DFT results

β-Si3N4(0001) with 6.0 NH2 and 6.0 NH per nm², reaction N-Zr(C5H5)(NH2)(NMe2)* + NH3 → N-Zr(C5H5)(NH2)2* + HNMe2 (co-reactant's ligand exchange; following N-H* + ZrCp(NMe2)3 → N-Zr(C5H5)(NMe2)2* + HNMe2 and then N-Zr(C5H5)(NMe2)2* + NH3 → N-Zr(C5H5)(NH2)(NMe2)* + HNMe2; the grafted Zr is bonded to one NH of the surface), 1.50 nm² cell by HSE06-D3(BJ)//r2SCAN+rVV10 with a ωB97M-V cluster correction (remark: r2SCAN+rVV10 missed its lab check on barriers) -> activation barrier (from the adsorbed state) 1.03 eV, transition-state energy (relative to the separated reactants) 0.64 eV, reverse barrier (from the adsorbed products) 0.55 eV
Ruddlesden-Popper Ba4Zr3O10, (001) film at +2% biaxial strain, space group Cmce by HSE06 on r2SCAN+rVV10 geometries (remark: not checked against measurements) -> theoretical band gap 4.56 eV
the gas-phase dissociation BCpMe2⁺ → BMe2 + Cp⁺ by ωB97M-V//ωB97X-D3(BJ) (remark: not checked against measurements) -> dissociation energy at 0 K 4.02 eV
the intermediate in the aqueous oxidation of the Si-P bond of SiH2(OH)-PH2 (a cluster model of phosphorus-doped silicon) by H2O2 with NH3, 3 further explicit waters, etchant at 1 mol/L, its parts already together, multistep oxidation; at this point: adduct by ωB97M-V/SMD//B3LYP-D4 -> Si-P Wiberg bond order (bond to the leaving group) 0.88, intrinsic atomic orbital charge on the central Si 1.00 e, intrinsic atomic orbital charge on the leaving P -0.23 e
Si–Ge bond oxidation by aqueous H$_2$O$_2$/HCl in the Si(OH)$_3$-GeH$_3$ cluster model of SiGe, multi-step oxidation pathway, 3 extra explicit waters, 1 mol L⁻¹ pre-associated etchant by LC-ωPBE-D3(BJ)/SMD//B3LYP-D4 (remark: this method missed its lab check; the change with temperature is unreliable; ωB97M-V's barriers for Ge and SiGe are far above those from measured etch rates) -> log10 of the Eyring rate per bond in s⁻¹ (80 °C, 1 mol/L of preassociated etchant) -5.4
amorphous In-Ga-Zn-O (In:Ga:Zn = 1:1:2), O atom (bonded to 3 In and 1 Zn; 3.50 Å from the defect) at an O vacancy with one H 4.8 Å away (charge -1; as H on metal; the missing O was bonded to 1 In and 2 Zn; the metals nearest to the vacant site are In at 1.4 Å, Zn at 2.0 Å, Zn at 2.5 Å, Zn at 3.1 Å and Zn at 3.3 Å) by r2SCAN meta-GGA (remark: not checked against measurements; a learned potential made the glass; metals trap two of the electrons, and in HSE06 such forms are almost never as stable as charge +1; without the cell's charged background, about 0.2 eV higher per unit of positive charge; with the core hole its sign may differ) -> initial-state O 1s binding-energy shift (relative to its element's mean in the defect-free film) -0.34 eV, initial-state O 1s binding-energy shift (relative to the same atom without the defect) 0.09 eV
a bilayer of MoSiGeN4 (N-Ge-N-Mo-N-Si-N from the bottom) on WSi2N4 in AbBcBbA AcCbCcA stacking, sites lettered from the bottom, anions in capitals, strained to a common lattice by HSE06-D3(BJ) on r2SCAN+rVV10 geometries (remark: not checked against measurements; sensitive to the layer spacing, which this method didn't relax) -> energy relative to AbBcBbA BaAcAaB stacking 115.62 meV per unit cell
gas-phase dissociative electron attachment e⁻ + MnCp(CO)2(PH3) → MnCp(CO)2⁻ + PH3 by B2GP-PLYP-D3(BJ)//ωB97X-D3(BJ) (remark: not checked against measurements; the double hybrid and the other functionals disagree; spin-contaminated) -> thermochemical threshold energy at 0 K 1.82 eV